Calculated properties

[DFT-LDA] bilayer with ZrS2 below and HfSSe above, AbC BaC stacking, HfSSe layered S-Hf-Se from the bottom, stacking listed bottom to top, anions in uppercase, layers strained to a common in-plane lattice constant (remark: not checked against measurements): valence band maximum with respect to the top-surface vacuum level = -5.819 eV, conduction-band minimum (CBM) measured from the upper-surface vacuum level = -5.616 eV